First-principles data

stannite Cu₂CdSiTe₄, selenium atom occupying a tellurium lattice site (SeTe), 1 in 16 by r2SCAN meta-GGA -> substitution energy E_sub -0.35 eV
NbW₃S₂Se₆ (Imm2, #44), gallium atom occupying a tungsten lattice site (GaW) (next to 6 Se), 1 in 6 by r2SCAN meta-GGA (remark: doubtful: it includes the strain energy of another functional's geometry) -> substitution energy E_sub 3.59 eV
ScAg5 (P4/mmm), Zn substituting for Ag (next to 9 Ag and 1 Sc), 1 in 20 by optB88-vdW (remark: doubtful: it includes the strain energy of another functional's geometry) -> substitution energy E_sub -0.09 eV
MgZrRh (Pnma), Cu substituting for Rh, 1 in 8 by r2SCAN meta-GGA -> substitution energy E_sub 1.48 eV
Ga₃Al₂P₄Sb (Cm, #8), tin atom occupying an aluminum lattice site (SnAl) (next to 4 P), 1 in 6 by r2SCAN meta-GGA -> substitution energy E_sub 2.37 eV
Ca₃SiO (Imma, #74), carbon atom occupying a silicon lattice site (CSi), 1 in 6 by HSE06 hybrid DFT -> substitution energy E_sub 3.68 eV
MoN (P3m1), H substituting for N, 1 in 18 by HSE06 hybrid DFT -> substitution energy E_sub -0.36 eV
stannite Cu2CdSnSe4 (I-42m), Be substituting for Cu, 1 in 10 by r2SCAN+D3(BJ)-ATM (remark: doubtful: it includes the strain energy of another functional's geometry) -> substitution energy E_sub -0.16 eV
L21 ScCu₂Al, titanium atom occupying a scandium lattice site (TiSc), 1 in 8 by GGA-PBEsol -> substitution energy E_sub 0.35 eV
InGa₄Al₃Sb₈ (Cm, #8), arsenic atom occupying an antimony lattice site (AsSb) (site 2 of 8), 1 in 24 by r2SCAN meta-GGA -> substitution energy E_sub -0.53 eV
α-diarsenic tritelluride (C2/m, #12), zirconium atom occupying a tellurium lattice site (ZrTe) (site 1 of 3), 1 in 18 by DFT-LDA (remark: doubtful: it includes the strain energy of another functional's geometry) -> substitution energy E_sub -0.09 eV
NbIr (P4/mmm, #123), gallium atom occupying a niobium lattice site (GaNb), 1 in 16 by r2SCAN+rVV10 -> substitution energy E_sub 0.28 eV
B1 cadmium(II) selenide, erbium atom occupying a cadmium lattice site (ErCd), 1 in 16 by PET-OMat-S (machine-learned potential) -> substitution energy E_sub -3.36 eV
AgInSbS4 (Imma), Br substituting for S (next to 1 Ag, 1 In and 2 Sb), 1 in 16 by MS-PBEl (remark: doubtful: it includes the strain energy of another functional's geometry) -> substitution energy E_sub -0.59 eV
Re3As7 (Im-3m), Sn substituting for As (next to 1 As and 3 Re), 1 in 28 by GGA-PBEsol -> substitution energy E_sub -0.15 eV
AlB2-type zirconium boride (P6/mmm, #191), lanthanum atom occupying a zirconium lattice site (LaZr), 1 in 8 by r2SCAN+SOC -> substitution energy E_sub 4.12 eV
Pd₃CuSe₆ (R3, #146), nickel atom occupying a palladium lattice site (NiPd) (site 1 of 3), 1 in 12 by HSE06 hybrid DFT -> substitution energy E_sub 0.13 eV
BeLa3LuS7 (P63), P substituting for S (site 1 of 3), 1 in 14 by HSE06 hybrid DFT (remark: doubtful: it includes the strain energy of another functional's geometry) -> substitution energy E_sub 3.47 eV
In₃Ga₂As₂Sb₃ (R3m, #160), nitrogen atom occupying an arsenic lattice site (NAs) (next to 4 In), 1 in 8 by HSE06 hybrid DFT -> substitution energy E_sub 2.41 eV
HfZr₂TiN₂ (Amm2, #38), sulfur atom occupying a nitrogen lattice site (SN) (next to 2 Hf, 2 Ti and 2 Zr), 1 in 8 by r2SCAN meta-GGA -> substitution energy E_sub 1.20 eV
NbS (P3m1), V substituting for Nb, 1 in 18 by r2SCAN+D3(BJ) -> substitution energy E_sub 0.29 eV
TaNbAsP (Cc, #9), germanium atom occupying an arsenic lattice site (GeAs) (site 1 of 2), 1 in 8 by PET-MAD-S 1.6 (machine-learned potential) -> substitution energy E_sub 0.71 eV
α-gallium sesquioxide (R3̄c, #167), germanium atom occupying an oxygen lattice site (GeO), 1 in 24 by HSE06 hybrid DFT -> substitution energy E_sub 8.30 eV
lithium selenoindate (LiInSe₂) (I4₁/amd, #141), tellurium atom occupying a selenium lattice site (TeSe), 1 in 16 by GGA-PBEsol -> substitution energy E_sub 0.74 eV
GaAlSb2 (I-42d), Hg substituting for Al, 1 in 10 by optB86b-vdW (remark: doubtful: it includes the strain energy of another functional's geometry) -> substitution energy E_sub 1.02 eV
AgPd₂AuO₄ (P2/m, #10), sulfur atom occupying an oxygen lattice site (SO) (3-fold site), 1 in 12 by r2SCAN meta-GGA -> substitution energy E_sub 0.65 eV
InGa₂Al₅P₈ (Pm, #6), boron atom occupying an aluminum lattice site (BAl) (site 3 of 5), 1 in 10 by AM05 (remark: doubtful: it includes the strain energy of another functional's geometry) -> substitution energy E_sub 1.56 eV
T′-phase lanthanum copper oxide, bromine atom occupying an oxygen lattice site (BrO) (6-fold site), 1 in 20 by GGA-PBEsol -> substitution energy E_sub 2.19 eV
KTaO3 (Pm-3m), Pt substituting for Ta, 1 in 7 by GGA-PBEsol -> substitution energy E_sub 9.72 eV
Ca₄Pd₂N (I4/mmm, #139), hydrogen atom occupying a nitrogen lattice site (HN), 1 in 5 by SevenNet-l3i5 (machine-learned potential) -> substitution energy E_sub 0.55 eV
Ge11Si (C2), Sn substituting for Si, 1 in 4 by BEEF-vdW (remark: doubtful: it includes the strain energy of another functional's geometry) -> substitution energy E_sub 0.17 eV
HfNi₂Si₂ (I4/mmm, #139), manganese atom occupying a silicon lattice site (MnSi), 1 in 10 by PET-OMat-S (machine-learned potential) -> substitution energy E_sub 2.44 eV